Computed values

Within r²SCAN+rVV10 on rev-vdW-DF2 geometries, an ordered monolayer of the sulfonic acid C6H6O3S (R-SO3H → RSO3* + ½ H2, R = phenyl) on bare Ni(111) (4.81 molecules per nm², 2 per cell) (remark: not checked against measurements; uncertain by about 0.2 μB) is found to have a change in the ferromagnetic slab's spin magnetic moment on monolayer formation of 0.0 μB per molecule.